Simulation summary

* Ti8AgAuAl6 in I4/mmm: MACE-MPA-0 (machine-learned potential) (remark: without LO-TO splitting) highest zone-center phonon 305 cm-1
* CuGa₂Hf₆ in #189: PET-OMat-S (machine-learned potential) (remark: without LO-TO splitting) highest zone-center phonon 201 cm-1
* ordered Al₀.₅Ga₀.₅ in #166, biaxial ε_∥ = -1.5%, (0001) plane: DFT (PBEsol) (remark: doubtful: the k-mesh, or the interpolation on it, may be too coarse; without LO-TO splitting) highest zone-center phonon 253 cm-1
* Li₃SSbSe₃ in #160: DFT (PBEsol) (remark: without LO-TO splitting) highest zone-center phonon 408 cm-1
* Ag₃FrS₂ in #164: vdW-DF2 (remark: doubtful: it relaxed to a cell whose proportions differ from the given one's by over 8%; without LO-TO splitting) highest zone-center phonon 310 cm-1
* Co₃CuNi₃Pt in #69: MACE-MPA-0 (machine-learned potential) (remark: without LO-TO splitting) highest zone-center phonon 253 cm-1
* Ba2HfFeO6 in Fm-3m: DFT (r2SCAN) (remark: doubtful; without LO-TO splitting) highest zone-center phonon 730 cm-1
* Ag3CuRu2 in Amm2: SevenNet-l3i5 (machine-learned potential) (remark: without LO-TO splitting) highest zone-center phonon 209 cm-1
* C₂NZr₃ in #71: PET-OMAD-S (machine-learned potential) (remark: without LO-TO splitting) highest zone-center phonon 608 cm-1
* Hg₂Mg₃Pd₄ in #164: MACE-MPA-0 (machine-learned potential) (remark: without LO-TO splitting) highest zone-center phonon 244 cm-1
* Cd₅S₄Te₂Zn in #156: DFT (r2SCAN) (remark: without LO-TO splitting) highest zone-center phonon 319 cm-1
* Fe6O in P-31m: DFT (PBEsol) (remark: without LO-TO splitting) highest zone-center phonon 462 cm-1
* Cd₆S₅Te in #146: PET-OMat-S (machine-learned potential) (remark: without LO-TO splitting) highest zone-center phonon 269 cm-1
* MgO₄Sn₃ in #99: MACE-MPA-0+D3(BJ) (machine-learned potential) (remark: without LO-TO splitting) highest zone-center phonon 612 cm-1
* IrLaPSi in #129: hybrid DFT (HSE06) (remark: without LO-TO splitting) highest zone-center phonon 531 cm-1
* AgHfMn in #107: DFT (PBEsol) (remark: without LO-TO splitting) highest zone-center phonon 191 cm-1